First-principles data

clean α-Al₂O₃(0001), surface Al atom (bonded to 3 O, and to I of the adsorbate; 0.5 Å above the adsorbate-free surface's top heavy atom) beside reacted HfI4 (split into HfI3 (on Al and O) and I (on Al)), adsorption density 0.73 nm⁻²; r²SCAN+rVV10 (remark: other products may be lower); shortest Al–O bond length 1.75 Å; longest Al-O bond distance 1.76 Å; surface–adsorbate Al–I bond length 2.55 Å